Computed values

DFT-PBEsol run on Al₂GaInSb₄(010) surface in Cm, d_slab = 4.4 Å finished: EA = 3.81 eV
DFT-PBEsol run on Al4Zr2C5 in R-3m finished: density of states N(E) averaged over approximately EF ± 0.4 eV = 0.174 states/eV per atom
DFT-PBEsol run on WK₂Br₂Cl₄ in I4/mmm (remark: doubtful: it includes the strain energy of another functional's geometry) finished: mixing energy relative to K₂WCl₆ and K₂WBr₆ in the Fm-3m structure = 2.545 meV/atom
DFT-PBE run on RhIrO4 in Cmmm, (010) surface, 12.7 Å film finished: density of states N(E) averaged over approximately EF ± 0.2 eV = 0.637 states/eV per atom
revPBE run on GeTe, atomically thin sheet finished: harmonic average of the effective mass of holes over crystal directions = 0.134 m_e
DFT-PBEsol run on CuPtO₂ in Pmna finished: lattice parameter along the a axis = 5.226 Å, lattice parameter b = 4.224 Å, unit cell dimension c = 4.237 Å, density = 10.32 g/cm^3, nearest-neighbor distance averaged over all atoms = 1.973 Å, shortest interatomic distance d_min = 1.960 Å
PET-OMAD-S (machine-learned potential) run on tr3-CaSi₂, point defect Ga_Si, 1 out of 32 finished: substitutional energy = 0.20 eV
DFT-PBE run on SiO₂ in Pna2₁ (remark: doubtful: it includes the strain energy of another functional's geometry) finished: formation enthalpy = -2.85 eV per atom; vs observed: SiO2 (crII): formation enthalpy = -910.7 kJ/mol (298.15 K)
PBE+D2 run on Heusler SnAg₂Li(110) surface, d_slab = 9.3 Å (remark: doubtful: it includes the strain energy of another functional's geometry) finished: surface energy = 1.27 J/m2
DFT-PBEsol run on LiF in Fm-3m, (110) surface, 4.3 Å film finished: nearest-neighbor distance averaged over all atoms = 1.945 Å, extent of the slab's atomic coordinates along the surface normal = 2.759 Å, shortest interatomic distance d_min = 1.913 Å
rev-vdW-DF2 run on HfTiC2 in P4/mmm, (110) surface, 6.7 Å film finished: density of states N(E) averaged over approximately EF ± 0.2 eV = 0.244 states/eV per atom
DFT-PBE run on Sc2Al in P63/mmc, (11-20) surface, 12.2 Å film finished: WF = 3.74 eV